Computed values

hybrid DFT (HSE06) predicts that F_O in amorphous Ga-Zn oxide (Ga:Zn = 2:1) (on a threefold-coordinated O site with Ga (1.83, 1.94 Å) and Zn (2.09 Å) neighbors in the pristine host) (remark: a learned potential made the glass; not checked against measurements; one site in one model) has a Fermi level, counted upwards from the conduction band minimum, at which the ion takes two electrons and parts into a neutral O vacancy and a distant ion (charge +1) of 0.11 eV.
hybrid DFT (HSE06) predicts that F_O in amorphous Ga-Zn oxide (Ga:Zn = 1:1) (O site, first coordination shell in the undefected structure: 3 Ga at 1.88, 1.88, 1.97 Å) (remark: a learned potential made the glass; not checked against measurements; one site in one model) has a Fermi level, counted upwards from the conduction band minimum, at which the ion takes two electrons and parts into a neutral O vacancy and a distant ion (charge +1) of 0.01 eV.
DFT (r2SCAN) gives F_O in amorphous In-Ga-Zn-O (In:Ga:Zn = 3:1:1) (O site, pre-defect nearest-neighbor distances 1.96 Å (Zn), 2.06 Å (Zn), 2.08 Å (In), 2.14 Å (Zn)) (remark: a learned potential made the glass; not checked against measurements; one site in one model) a Fermi level, counted upwards from the conduction band minimum, at which the ion takes two electrons and parts into a neutral O vacancy and a distant ion (charge +1) of 0.98 eV.
HISS predicts that a substitutional fluorine impurity (F_O) in amorphous InGaZnO4 prepared by melt quenching at 3 K/ps (O site, first coordination shell in the undefected structure: 3 In at 2.06, 2.09, 2.10 Å) (remark: a learned potential made the glass; not checked against measurements; one site in one model) has a Fermi level, counted upwards from the conduction band minimum, at which the ion takes two electrons and parts into a neutral O vacancy and a distant ion (charge +1) of 0.22 eV.
hybrid DFT (HSE06) predicts that F on O's site in amorphous Ga-Zn oxide (Ga:Zn = 1:2) (at an O site originally bonded to Ga at 1.77 Å, Zn at 1.90 Å, Zn at 1.96 Å) (remark: a learned potential made the glass; not checked against measurements; one site in one model) has a Fermi level, counted upwards from the conduction band minimum, at which the ion takes two electrons and parts into a neutral O vacancy and a distant ion (charge +1) of -0.07 eV.
HISS gives F on O's site in amorphous In-Ga-Zn oxide (In:Ga:Zn = 1:1:2) (at an O site originally bonded to Ga at 1.90 Å, Zn at 2.08 Å, In at 2.09 Å, Zn at 2.25 Å) (remark: a learned potential made the glass; not checked against measurements; one site in one model; includes a lasting rearrangement of the glass) a Fermi level, counted upwards from the conduction band minimum, at which the ion takes two electrons and parts into a neutral O vacancy and a distant ion (charge +1) of -0.49 eV.
hybrid DFT (HSE06) gives fluorine incorporated in place of oxygen in the amorphous Ga2O3 network (O site, first coordination shell in the undefected structure: 3 Ga at 1.83, 1.90, 1.93 Å) (remark: a learned potential made the glass; not checked against measurements; one site in one model) a Fermi level, counted upwards from the conduction band minimum, at which the ion takes two electrons and parts into a neutral O vacancy and a distant ion (charge +1) of -0.21 eV.
DD-PBE0 predicts that F_O in amorphous In-Ga-Zn-O (In:Ga:Zn = 2:1:3) (mean of the values at the individual sites) (remark: a learned potential made the glass; not checked against measurements; some of the neutral vacancies are shallow in r2SCAN, and may ionise in a larger cell) has a Fermi level, counted upwards from the conduction band minimum, at which the ion takes two electrons and parts into a neutral O vacancy and a distant ion (charge +1) of 0.38 eV.
HSE06 (relaxed in HSE06) gives F_O in amorphous In-Zn oxide (In:Zn = 1:3) (mean of the values at the individual sites) (remark: a learned potential made the glass; not checked against measurements; the sites that gave a value needn't be typical; some of the neutral vacancies are shallow in r2SCAN, and may ionise in a larger cell) a Fermi level, counted upwards from the conduction band minimum, at which the ion takes two electrons and parts into a neutral O vacancy and a distant ion (charge +1) of 0.83 eV.
DD-PBE0 predicts that F_O in amorphous In-Ga-Zn-O (In:Ga:Zn = 4:1:1) (O site, first coordination shell in the undefected structure: 3 In at 2.08, 2.12, 2.13 Å) (remark: a learned potential made the glass; not checked against measurements; one site in one model; includes a lasting rearrangement of the glass) has a Fermi level, counted upwards from the conduction band minimum, at which the ion takes two electrons and parts into a neutral O vacancy and a distant ion (charge +1) of 0.48 eV.
DFT (r2SCAN) gives Cl_O in amorphous In-Ga oxide (In:Ga = 1:2) (O site, originally CN = 4 with r(O–Ga) = 1.88, 1.94, 2.03, 2.07 Å) (remark: a learned potential made the glass; not checked against measurements; one site in one model; includes a lasting rearrangement of the glass) a Fermi level, counted upwards from the conduction band minimum, at which the ion takes two electrons and parts into a neutral O vacancy and a distant ion (charge +1) of 0.24 eV.
HSE06 (relaxed in HSE06) predicts that Cl_O in amorphous In-Ga oxide (In:Ga = 3:1) (O site, first shell in the undefected cell: 2 Ga at 1.89, 1.98 Å + 2 In at 2.15, 2.45 Å) (remark: a learned potential made the glass; not checked against measurements; one site in one model; includes a lasting rearrangement of the glass) has a Fermi level, counted upwards from the conduction band minimum, at which the ion takes two electrons and parts into a neutral O vacancy and a distant ion (charge +1) of 1.06 eV.
DFT (r2SCAN) predicts that F_O in amorphous In-Ga-Zn-O (In:Ga:Zn = 1:4:1) (O site, first coordination shell in the undefected structure: 3 Ga at 1.83, 1.87, 1.97 Å) (remark: a learned potential made the glass; not checked against measurements; one site in one model) has a Fermi level, counted upwards from the conduction band minimum, at which the ion takes two electrons and parts into a neutral O vacancy and a distant ion (charge +1) of 0.62 eV.
DD-PBE0 gives Cl_O in amorphous In-Ga-Zn-O (In:Ga:Zn = 2:1:1) (local environment of the original O: Ga–O 1.86 and 1.88 Å, Zn–O 2.10 Å, In–O 2.14 Å) (remark: a learned potential made the glass; not checked against measurements; one site in one model) a Fermi level, counted upwards from the conduction band minimum, at which the ion takes two electrons and parts into a neutral O vacancy and a distant ion (charge +1) of -0.25 eV.
DFT (r2SCAN) gives F on O's site in amorphous In-Ga oxide (In:Ga = 2:1) (mean over sites) (remark: a learned potential made the glass; not checked against measurements; the sites that gave a value needn't be typical; some of the neutral vacancies are shallow in r2SCAN, and may ionise in a larger cell) a Fermi level, counted upwards from the conduction band minimum, at which the ion takes two electrons and parts into a neutral O vacancy and a distant ion (charge +1) of 1.09 eV.
HSE06 (relaxed in HSE06) predicts that F_O in amorphous In-Zn oxide (In:Zn = 5:1) (mean of the values at the individual sites) (remark: a learned potential made the glass; not checked against measurements; the sites that gave a value needn't be typical; some of the neutral vacancies are shallow in r2SCAN, and may ionise in a larger cell) has a Fermi level, counted upwards from the conduction band minimum, at which the ion takes two electrons and parts into a neutral O vacancy and a distant ion (charge +1) of 1.09 eV.
HISS gives F_O in amorphous In-Ga-Zn-O (In:Ga:Zn = 1:3:6) (O site with Ga–O = 1.93 Å and Zn–O = 1.96, 1.99, 2.05 Å before defect formation) (remark: a learned potential made the glass; not checked against measurements; one site in one model; includes a lasting rearrangement of the glass) a Fermi level, counted upwards from the conduction band minimum, at which the ion takes two electrons and parts into a neutral O vacancy and a distant ion (charge +1) of 0.30 eV.
DD-PBE0 gives F_O in amorphous In-Ga oxide (In:Ga = 1:1) (on a threefold-coordinated O site with Ga (1.84, 1.86 Å) and In (2.08 Å) neighbors in the pristine host) (remark: a learned potential made the glass; not checked against measurements; one site in one model) a Fermi level, counted upwards from the conduction band minimum, at which the ion takes two electrons and parts into a neutral O vacancy and a distant ion (charge +1) of 0.30 eV.
HISS predicts that F_O in amorphous In-Zn oxide (In:Zn = 1:1) (on a threefold-coordinated O site with Zn (1.86, 1.88 Å) and In (2.07 Å) neighbors in the pristine host) (remark: a learned potential made the glass; not checked against measurements; one site in one model) has a Fermi level, counted upwards from the conduction band minimum, at which the ion takes two electrons and parts into a neutral O vacancy and a distant ion (charge +1) of 0.12 eV.
DFT (r2SCAN) gives F_O in amorphous Ga-Zn oxide (Ga:Zn = 5:1) (O site, first coordination shell in the undefected structure: 3 Ga at 1.79, 1.88, 1.91 Å) (remark: a learned potential made the glass; not checked against measurements; one site in one model; it settled at another place or with other bonds) a Fermi level, counted upwards from the conduction band minimum, at which the ion takes two electrons and parts into a neutral O vacancy and a distant ion (charge +1) of -0.28 eV.
DFT (r2SCAN) gives Cl_O in amorphous In-Ga-Zn-O (In:Ga:Zn = 1:2:1) (local environment of the original O: Ga–O 1.95 and 1.98 Å, Zn–O 2.03 Å, In–O 2.16 Å) (remark: a learned potential made the glass; not checked against measurements; one site in one model; may include the glass's own relaxation) a Fermi level, counted upwards from the conduction band minimum, at which the ion takes two electrons and parts into a neutral O vacancy and a distant ion (charge +1) of 0.62 eV.
DD-PBE0 predicts that Cl_O in amorphous In-Zn oxide (In:Zn = 1:5) (O site, first shell in the undefected cell: 2 Zn at 2.00, 2.11 Å + 2 In at 2.15, 2.21 Å) (remark: a learned potential made the glass; not checked against measurements; one site in one model; may include the glass's own relaxation) has a Fermi level, counted upwards from the conduction band minimum, at which the ion takes two electrons and parts into a neutral O vacancy and a distant ion (charge +1) of 0.25 eV.